Simulation summary

Crystal	Case	Theory	Remark	QTAIM charge of a single Be atom 1.3 Å away from the defect centre [e]	QTAIM charge of a single Be atom 1.5 Å away from the defect centre [e]	QTAIM charge of a single Be atom 2.0 Å away from the defect centre [e]	QTAIM charge of a single Be atom 2.4 Å away from the defect centre [e]	q_Bader(Be) for one atom 2.5 Å from the defect center (lower of 2 distinct values at this distance) [e]	Bader charge of one Be atom 2.5 Å from the defect center (higher value of the 2 types at that distance) [e]
α-BeO	F_O–F_O pair, in the q = -2 charge state	r2SCAN	leaves out electrons in basins with no nucleus	1.58	1.56	1.75	1.72	1.60	1.68